Simulation summary

DFT-r2SCAN run on amorphous InGaZnO4, O atom (bonded to 1 In, 1 Ga and 1 Zn; 3.19 Å from the defect) at interstitial H (charge -1; as a hydroxyl; nearest metals Ga at 2.4 Å, Zn at 2.7 Å, In at 2.7 Å, Ga at 2.9 Å and Ga at 3.0 Å) (remark: not checked against measurements; a learned potential made the glass; metals trap two of the electrons, and in HSE06 such forms are almost never as stable as charge +1; includes a lasting rearrangement of the glass; without the cell's charged background, about 0.2 eV higher per unit of positive charge; with the core hole its sign may differ) finished: O 1s binding energy shift in the initial-state approximation, relative to the O mean in the pristine film = -0.29 eV, ΔEB(O 1s, initial state) with respect to the same site in the defect-free cell = 0.06 eV